First-principles data

Crystal & Space group & System & Theory & Result & experimental value \\
\hline
rhombohedral KOsO$_{3}$ & R$\bar{3}$ & - & hybrid DFT (HSE06) & calculated energy band gap 2.10 eV & - \\
trigonal Mg$_{2}$ZnO$_{3}$ & P$\bar{3}$m1 & temperature: 300, grain: 20 & Boltzmann equation in PET-MAD, on a structure that the potential relaxed and DFT didn't & mean LTC in 20 nm grains at 300 K from Boltzmann transport calculations using a machine-learned force field 6.48 W/(m·K) & - \\
hexagonal Y$_{2}$O$_{2}$S & - & temperature: 300 & Boltzmann equation in the hybrid HSE06 & κ$_{l}$,avg (HSE06, T = 300 K) 15.0 W/(m·K); phonon thermal conductivity κ$_{ph}$ in the direction where it is lowest, from the Boltzmann equation with HSE06 at 300 K 11.61 W/(m·K); max-to-min anisotropy ratio of the phonon thermal conductivity at 300 K from HSE06 BTE calculations 1.44; mode-averaged relative phonon linewidth ⟨Γ/ω⟩ (HSE06 + BTE, 300 K) 1.13 %; relative coherence contribution to the lattice thermal conductivity at 300 K (BTE, HSE06) 0.87 % & - \\
cubic LiNi$_{2}$Be & Fm$\bar{3}$m & - & DFT (PBEsol) & density 5.98 g/cc; formation energy ΔE$_{cp}$ relative to the most competing phases 84 meV/atom; electronic DOS g(E$_{F}$) 0.33 per eV per atom & - \\
Mg2P2O7 & Fdd2 & no spin & r²SCAN+U & density 3.09 g/cc & Mg2P2O7 (monoclinic, P21/c): density = 3.058 g/cm³ \\
LiNbO3-type ZnGeO3 & R3c & - & hybrid DFT (HSE06) & calculated smallest direct gap 3.71 eV; density 6.53 g/cc; formation energy ΔE$_{cp}$ relative to the most competing phases 110 meV/atom & - \\
La3BiThO4Te & P4/nmm & temperature: 300 & DFT (r2SCAN) & lattice thermal conductivity along the c axis at 300 K (BTE, r2SCAN) 1.92 W/(m·K) & - \\
kesterite Ag$_{2}$ZnSnTe$_{4}$ & - & (103)-oriented surface & DFT (r2SCAN) & surface energy σ 0.36 J m⁻² & - \\